Calculated properties

Within DFT-HSE06, cubic FeMoV6 (space group Pm-3) is found to have a density of states within about 0.4 eV of the Fermi level of 0.779 states/eV per atom.
Within DFT-PBEsol, tetragonal NiCuRh8 (space group P4/nmm) (2 + 2 superlattice) is found to have a volume of 13.0 Å³ per atom.
Within PET-OMat-S (machine-learned potential), orthorhombic IrCoTa (space group Pmma) (2 + 2 superlattice) is found to have a bulk modulus of 258 GPa.
LaIr2AsSi (space group I4mm) was studied in r²SCAN+rVV10, where its calculated band gap equals 0.00 eV.